Within r2SCAN+rVV10, an individual Au atom on the (211) surface of Mo (remark: this method missed its lab check on barriers; the slab's magnetism may be an artefact) is found to have a hopping barrier along the easiest diffusion direction of 0.260 eV.
a single P adatom on clean ZrN(100) was studied in r2SCAN+rVV10 (remark: this method missed its lab check on barriers; the program warned about an electronic state), where its hopping barrier along the easiest diffusion direction equals 1.328 eV.